Crystal	Symmetry	System	Theory	Remark	Result	measured
lithium niobate-type MgTiO₃	-	iridium dopant on a magnesium site, substituted fraction x = 1/8	DFT-LDA	-	theoretical largest gap near EF 1.763 eV; theoretical HOMO-LUMO energy gap ΔEHL 0.000 eV	undoped MgTiO3 (geikielite, R-3): band gap = 3.7 eV
lanthanum titanium oxide (La₂Ti₂O₇)	C2/m, No. 12	(110) slab, 5.8 Å thick film	vdW-DF-cx	-	electron affinity (EA) 2.0 eV	-
Nb₁₀Ga₃Sn₃ intermetallic	P1, No. 1	neutral hydrogen interstitial, 32-atom host supercell, chemical potentials taken from the elemental phases	optB88-vdW	doubtful: it includes the strain energy of another functional's geometry	E_form -0.3 eV	-
In3GaAs3Sb	Pm	Hf substituting for In (next to 2 As and 2 Sb), 1 in 12	r²SCAN+rVV10+SOC	doubtful: it includes the strain energy of another functional's geometry	ΔE_sub 0.5 eV	-
Hf₂Ti₂Se₅Te₃	Pm, No. 6	2D sheet, layer number N = 1	optPBE-vdW	-	theoretical energy band gap 0.0 eV	-
RhNi₃Al₄ intermetallic	P4/mmm, No. 123	(110) slab, 8.2 Å thick film	r²SCAN	-	E_vac − EF 4.8 eV	-
WIr₃ intermetallic	Pmmn, No. 59	(100) slab, 8.7 Å thick film	HSE	-	E_vac − EF 5.5 eV	-
Sr₂Mn₂OSe₂F₂	I4/mmm, No. 139	bismuth dopant on a selenium site, substituted fraction x = 1/8	HSE	doubtful	total spin magnetic moment of the cell 0.000 μ_B; maximum local spin moment 4.462 μ_B	-
Ge₂Sb₄STe₇	Cm, No. 8	neutral tellurium monovacancy (site 5 of 7), periodic cell with 42 atoms	HSE	-	theoretical largest gap near EF 0.325 eV; theoretical HOMO-LUMO energy gap ΔEHL 0.325 eV	-
Sc₃Ru₂Co intermetallic	Cmmm, No. 65	(010) slab, 19.9 Å thick film	HSE	doubtful: it includes the strain energy of another functional's geometry	surface energy per unit area 2.2 J m-2	-
In2MnZr2Se6	C2/m	(010) surface, 11.3 Å film	HSE	-	ionization potential 5.4 eV	-
Sc₂PdCu₂ intermetallic	P4/mbm, No. 127	-	HSE	doubtful: it includes the strain energy of another functional's geometry	ΔEf -0.4 eV per atom	-
Hg₂Zn₂SeTe₃	P4̄m2, No. 115	arsenic dopant on a tellurium site (next to 2 Hg and 2 Zn), substituted fraction x = 1/12	HSE	-	theoretical largest gap near EF 0.557 eV; theoretical HOMO-LUMO energy gap ΔEHL 0.000 eV	-
In₄GaPAs₄	Cm, No. 8	-	r²SCAN+rVV10	-	ΔEf -0.4 eV per atom	-
MgPt₂Al intermetallic	I4/mmm, No. 139	(100) slab, 6.1 Å thick film	DFT-LDA	doubtful: it includes the strain energy of another functional's geometry	surface energy per unit area 1.8 J m-2	-
chalcopyrite CdSiAs₂	-	-	r²SCAN	-	orientationally averaged effective hole mass (harmonic average) 0.161 m0; GH 34.83 GPa; modulus of elasticity (Hill average) 89.41 GPa; C11 105.5 GPa; C12 49.81 GPa; C13 55.23 GPa	-
In2GaP2Sb	Imm2	-	r²SCAN+D3(BJ)	-	average volume per atom 26 Å³ per atom	-
ScAsTe(100)	P4/nmm, No. 129	5.8 Å thick film	DFT-LDA	-	average DOS within approximately ±0.2 eV of the Fermi level 0.661 states/eV per atom	-
NbRuRhAl intermetallic	P4mm, No. 99	(110) slab, 6.3 Å thick film	vdW-DF3-opt2	-	average DOS within approximately ±0.2 eV of the Fermi level 0.598 states/eV per atom	-
Zr₃IrRhAuZn₃	P3, No. 143	cadmium dopant on a zinc site, substituted fraction x = 1/9	HSE	-	ΔE_sub 0.5 eV	-
calcium cadmium iodide (Ca₂CdI₆)	P3̄1m, No. 162	2D sheet, 4 monolayers	TASK	doubtful: the result may owe much to the strain of another method's geometry	ionization potential 7.0 eV	-
Mo₃Ge₄Si₂	C2/m, No. 12	neutral germanium monovacancy (next to 3 Ge, 5 Mo and 2 Si), periodic cell with 27 atoms	GGA-PBEsol	-	average DOS within approximately ±0.4 eV of the Fermi level 0.411 states/eV per atom	-
MgZnSi₂O₆(001)	C2/c, No. 15	9.9 Å thick film	HSE	-	ionization potential 7.6 eV	-
CaTlTeI	R3m, No. 160	2D sheet, layer number N = 1	rVV10	doubtful	electron affinity (EA) 3.8 eV	-